| formula | case | functional | remark | result |
|---|---|---|---|---|
| 2H-WS$_2$ | magnesium interstitial defect | DD-RSH-CAM | - | nearest-neighbor Mg-S distance (charge state +2) 2.48 Å |
| initially bare Si0.5Ge0.5(100), with buckled dimers (p(2×2)), after adsorbing 4.9 F per nm² | 1.23 nm² cell | rev-vdW-DF2//r²SCAN+rVV10 | a rebuilt layer, which a real surface needn't reach; one random arrangement of the alloy; r2SCAN+rVV10 missed its lab check on level shifts | vacuum level offset between the modified and unmodified surfaces (modified minus unmodified), referenced to the bulk-like region of the slab 0.78 eV |
| gaseous Nb(O)H | name: hydridooxoniobium | r²SCAN-D4//ωB97X-D3(BJ) | not checked against measurements; a ground state's spin is unsure | adiabatic electron affinity 1.09 eV; VDE (anion) 1.24 eV |
| 4H-SiC | defect pair of chlorine on the carbon site and a fluorine interstitial defect, in its lowest form at each charge | r2SCAN meta-GGA | not checked against measurements | lowest principal value of the defect elastic dipole, q = +1, Fermi energy at the valence-band maximum (expansion positive) 23.0 eV; elastic dipole tensor, middle principal component, q = +1, E$_F$ at VBM, positive if the defect expands the lattice 27.5 eV; largest eigenvalue of the defect force-dipole tensor at charge +1, with the Fermi level at the valence band edge (positive when the defect expands the lattice) 32.1 eV |
| substitutional nitrogen impurity (N_O) in an amorphous oxide of In and Ga in the atomic ratio 2:1 | at an O site originally bonded to Ga at 1.92 Å, Ga at 1.94 Å, In at 2.06 Å | HISS | a learned potential made the glass; not checked against measurements, and a related check on crystals missed; a single hole may be bound too weakly; one site in one model | (0/1+) thermodynamic transition level below the conduction band edge 0.35 eV; (1−/0) thermodynamic transition level below the conduction band edge 0.56 eV; (0/1+) thermodynamic transition level above the valence band edge 2.96 eV; (1−/0) thermodynamic transition level above the valence band edge 2.76 eV |
| gaseous TiCl3(OCH2CF3) | name: trichloro(2,2,2-trifluoroethoxo)titanium | ωB97M-V//ωB97X-D3(BJ) | - | cation relaxation energy (E$_{rearranged}$ − E$_{neutral}$ geometry) -0.81 eV; anion energy change on optimisation from the neutral molecule's geometry -0.80 eV |
| the aqueous cleavage of the B-O bond of BF2-OSi(OH)3 (a cluster model of borosilicate glass) by acid hydrolysis with H3O⁺ | 3 further explicit waters, etchant at 1 mol/L, associative path | ωB97M-V/SMD//B3LYP-D4 | this method missed its lab check; rough, as its top isn't a saddle; a lower path may exist; probably too high, as the hydronium must stay beside the bond | ΔG‡ component at 25 °C from the electronic energy in vacuum 36.6 kJ/mol; implicit-solvent correction to the activation free energy at 25 °C -55.7 kJ/mol; zero-point vibrational energy (ZPVE) contribution to the Gibbs energy of activation at 25 °C 9.4 kJ/mol; thermal enthalpy term in the activation free energy at 25 °C -3.0 kJ/mol; entropic barrier −TΔS‡ at 25 °C 58.3 kJ/mol |
| the Al-rich antiphase boundary on (1 0 0) with displacement vector 1/2[1 -1 0] in L12 Al3Sc | - | DFT (PBEsol) | not checked against measurements | antiphase boundary energy at the chemical potential of elemental Al 0.344 J/m2 |
| Ru(EtCp)2 adsorbed on bare Ti(0001) | coverage 0.84 per nm², reacted: split into RuC14H16 (on Ti) and 2 × H (on Ti), 1 Ru-C and 2 C-H bonds opened | vdW-DF2 | the same calculation in r2SCAN+rVV10 missed its lab check; other products may be lower | adsorption energy of the reacted state relative to the gas-phase molecule (negative if exothermic) -4.34 eV |
| thermal ALD process for Mo$_3$Si with MoI$_4$ as the first precursor and SiH$_2$Cl$_2$ as the second reactant on Si-terminated Mo$_3$Si(110) | doses: 10 Pa for 2 s then 100 Pa for 10 s, with 5 s purges | a mean-field microkinetic model on r²SCAN+rVV10//rev-vdW-DF2 (worse than guessing on published processes) | this model missed its lab check; growth from the precursor alone may be false; some by-products' volatility is assumed; self-limited growth, off the film's composition; the amount may depend on the film's assumed reach | net growth per cycle (GPC) of Mo at 200 °C 12 atoms/nm²; net growth per cycle (GPC) of Si at 200 °C 24 atoms/nm² |
| gas-phase reaction TeH(NHMe) → TeH + NHMe | - | a collision-limit estimate on r²SCAN-D4//PBE0-D3(BJ) | not checked against measurements; spin-orbit coupling is treated only roughly | upper limit of log10 k∞ (k∞ in s⁻¹) at 200 °C -1.0; upper limit of log10 k∞ (k∞ in s⁻¹) at 300 °C 2.2; upper limit of log10 k∞ (k∞ in s⁻¹) at 400 °C 4.4 |
| SiMeCl3 adsorbed on amorphous HfO2 with 6.7 OH per nm² | coverage 0.84 per nm², intact | HSE06-D3//r²SCAN+rVV10 | not checked against measurements; one small patch, and a learned potential made the glass; at best metastable, as a reacted form is lower in r2SCAN+rVV10; a bond of the surface opens | adsorption energy, negative when adsorption is favourable -1.27 eV |
| the gas-phase dissociative ionization e⁻ + SiOI2 → SiOI + I⁺ + 2 e⁻ | - | B2GP-PLYP-D3(BJ)//ωB97X-D3(BJ) | not checked against measurements | 0 K thermochemical threshold energy 12.97 eV |
| fcc Rh(111)/TiN(001)/fcc Rh(111) junction with 2 atomic layers of rock-salt TiN | listed from the bottom up, matched at 16:11:16 surface cells, strained by up to 1.6%, each crystal's close-packed rows turned from the last one's by 4° then 4°, the two leads aligned | r2SCAN meta-GGA | an idealized interface | areal Bader charge density of the bottom Rh -2.6 e/nm²; TiN net Bader charge per unit interface area 5.2 e/nm²; Q$_{Bader}$/A of the upper Rh -2.6 e/nm² |
| unsupported 4-cation-layer (001) slab cleaved from ferroelectric o-ZrO$_2$ (Pca21) | polar axis c, with 2 × (O replaced by 2 F) on each face per 27 Å² cell, faces named by its polarization as cut | HSE06 on r²SCAN+rVV10 geometries | not checked against measurements; the film left that phase as it relaxed, and what it became depends on the search | surface excess energy per unit area, averaged over the top and bottom surfaces and referenced to the crystal and free HF and H$_2$O at 0 K -1.508 J/m2; energy measured from bulk monoclinic (P21/c) and reservoirs of free HF and H$_2$O at 0 K -565.3 meV per cation; vacuum level offset ΔE$_{vac}$ (positive polar face minus negative polar face) 0.00 eV |
| amorphous InGaZnO4 of low density (5.53 g/cm³) | Ga atom (bonded to 4 O; 3.09 Å from the defect) at an O vacancy holding one H (charge +1; as H on metal; the missing O was bonded to 1 In, 1 Ga and 1 Zn; nearest metals Ga at 1.7 Å, Zn at 2.0 Å, In at 2.3 Å, Ga at 2.8 Å and Ga at 3.3 Å) | r2SCAN meta-GGA | such values missed their lab check; a learned potential made the glass; includes a lasting rearrangement of the glass | ⁷¹Ga quadrupole coupling constant (C_Q) 13.5 MHz; asymmetry parameter of the nuclear quadrupole interaction 0.37 |